DFT-HSE06 run on NiAg2Al5 [R3m], (11-20) surface, 4.3 Å film finished: spin polarisation near the Fermi level = 3.01 %, largest spin moment on one atom = 0.683 μB
r2SCAN+D3(BJ) run on HfZr4SSe9 [No. 8] finished: volume = 25.2 Å³ per atom
LDA+U run on FrMnBr3 [No. 194] (remark: not the ground state) finished: net magnetic moment = 1.00 μB per atom
r2SCAN+rVV10 run on MgLa2VO6 [No. 148] finished: largest spin moment on one atom = 0.934 μB
MGGAC run on SrIrO4 [No. 15] finished: density of states within about 0.4 eV of the Fermi level = 0.721 states/eV per atom
DFT-HSE06 run on β2-Na2ThF6 (10-10) surface, 10.4 Å slab finished: ionization potential = 9.45 eV
DFT-PBEsol run on Mg2CdZnSe4 [No. 156] finished: hole mass (harmonic mean over directions) = 0.377 m_e, shear modulus (Hill average) = 16.60 GPa, Young's modulus (Hill average) = 44.97 GPa, elastic constant C11 = 74.62 GPa, elastic constant C12 = 42.30 GPa
DFT-r2SCAN run on MgCd3HgTe5 [No. 160], As(Te) (next to 3 Cd and 1 Mg), 1/20 substitution finished: lattice constant a = 4.603 Å, lattice constant c = 56.53 Å, mean distance from the doped site to its 4 nearest neighbours = 2.595 Å, change in volume per atom = -1.247 %
rVV10 run on UCoGe (010) surface [No. 62], 8.7 Å slab finished: work function = 4.00 eV
DFT-PBEsol run on YSeF [P63/mmc] finished: theoretical smallest direct gap = 2.495 eV
PET-OMat-S (machine-learned potential) run on Mg4Ta3MnN8 [No. 166], Va(Mg)[0] (site 2 of 2), 32-atom supercell, referenced to the pure elements finished: formation energy = 2.27 eV
HSEsol run on Ir3Rh (0001) surface [No. 194], 4.4 Å slab finished: theoretical band gap = 0.00 eV
PBE0 run on pyrite-type ZnO2, Re(Zn), 1/8 substitution finished: net spin moment of the cell = 7 μB, largest spin moment on one atom = 0.814 μB
DFT-r2SCAN run on Ru4Rh3Co5 [No. 156], Pt(Rh) (site 1 of 3), 16.7% Pt substitution finished: lattice constant a = 2.654 Å, lattice constant c = 24.97 Å, mean distance from the doped site to its 12 nearest neighbours = 2.699 Å, change in volume per atom = 0.565 %
PBEsol+DMFT run on Fe2HfF8 (110) surface [No. 121], 3.5 Å slab finished: largest lasting moment of a d shell in the paramagnet = 3.931 μB, largest instantaneous moment of a d shell = 3.940 μB
SevenNet-0 (machine-learned potential) run on Ag2TeS3 [Cc], (010) surface, 17.0 Å film finished: surface energy = 0.15 J/m²
DFT (LDA) run on PtAu3In2 (100) surface [No. 12], 19.0 Å slab (remark: doubtful: it includes the strain energy of another functional's geometry) finished: surface energy = 1.40 J/m²
rev-vdW-DF2 run on TaSn2S3TeSe2 [Cm] finished: energy of mixing from TaSn2S3Se3 and TaSn2S3Te3 in the Cm structure = -2.832 meV/atom
DFT-r2SCAN run on ScZn2Ge [No. 123], Va(Sc)[0], 32-atom simulation cell finished: density of states within about 0.4 eV of the Fermi level = 0.299 states/eV per atom
WC run on AgAlSTe [No. 9] finished: formation energy = -0.52 eV per atom
DFT-PBEsol run on Sr2Pt4Zn3Ga [C222], Al substituting for Zn (4-fold site), 1 in 9 finished: density of states within about 0.4 eV of the Fermi level = 0.348 states/eV per atom
DFT-r2SCAN run on VTiTaC3 [P3m1], neutral Ti vacancy, 24-atom cell finished: density of states within about 0.4 eV of the Fermi level = 0.321 states/eV per atom
DFT-PBEsol run on Rb2K2Mg4BiSb3 [No. 107] finished: shear modulus (Hill average) = 13.91 GPa, Young's modulus (Hill average) = 34.53 GPa, highest zone-centre vibration of the computed cell = 261.6 cm⁻¹, energy of mixing from RbKMg2Bi2 and RbKMg2Sb2 in the P4mm structure = 0.691 meV/atom, Poisson's ratio (Hill average) = 0.241, longitudinal speed of sound in a polycrystal = 3.240 km/s
DFT-PBEsol run on Ba2InPbP, (010) thin film, thickness t ≈ 10 Å (ordered-cell indices), Al substitution at the outermost In sites finished: mean distance to the nearest neighbour = 2.775 Å, height between the outermost atoms = 7.580 Å, distance from a replaced site to the nearest atom of the rest of the film = 2.290 Å
mBEEF run on NiCuAg5Zn [Pmmm] finished: density of states within about 0.4 eV of the Fermi level = 0.378 states/eV per atom
WC run on NaO2Br (010) surface [No. 14], 11.3 Å slab (remark: doubtful: it includes the strain energy of another functional's geometry) finished: surface energy = 0.20 J/m²
DFT-HSE06 run on CaZnO2 (10-10) surface [No. 152], 11.0 Å slab finished: mean distance to the nearest neighbour = 1.978 Å, distance between the film's outermost nuclei = 9.771 Å, shortest distance between two atoms = 1.815 Å
DFT-HSE06 run on HgZn2S2Se (11-20) surface [No. 160], 7.9 Å slab finished: theoretical smallest direct gap = 2.369 eV
DFT (LDA) run on Nb3TeCl7, Va(Cl)[0] (site 3 of 3) in a sheet, 33-atom simulation cell (remark: doubtful) finished: theoretical widest gap near the Fermi level = 0.297 eV
PET-OMat-S (machine-learned potential) run on HfVS2Se2 [Pm] (remark: doubtful: it includes the strain energy of another functional's geometry) finished: formation energy = -1.05 eV per atom
SevenNet-0 (machine-learned potential) run on Fe2PtNi5 [No. 160] finished: bulk modulus = 223 GPa
r2SCAN+rVV10 run on SrGaAlS4 [No. 125], Hg(Al), 1/4 substitution finished: theoretical widest gap near the Fermi level = 2.609 eV, theoretical gap between filled and empty levels = 0.000 eV